With r2SCAN meta-GGA, we obtain for TiTaMo2 [P4/mmm] a nearest-neighbour bond length d(Ta–Mo) of 2.76 Å and a nearest-neighbour bond length d(Ti–Mo) of 2.76 Å.